- V5Ni (Cmmm), at 1.5 GPa: HISS volume 12.4 A^3/atom